* AlN (wurtzite), Sr content 8.33% and Sn content 8.33% of cation sites, fully relaxed, one Al40Sr4Sn4N48 SQS, uniform switching through the layered hexagonal (P6_3/mmc) structure: r2SCAN+rVV10 (remark: this method missed its lab check; real films switch at far lower fields) Ec,int from the path's maximum slope, forward direction 33.5 MV/cm, intrinsic coercive field from max. dE/dP along the path, backward switching 32.1 MV/cm